1. InGaAlVAs4 (space group No. 6), [100] axis strained by +2.4%, remaining dimensions unchanged: DFT (LDA) magnetic moment per atom 0.25 μB/atom
2. FeCo2In3Ga (space group C2/m): HISS magnetic moment per atom 0.92 μB/atom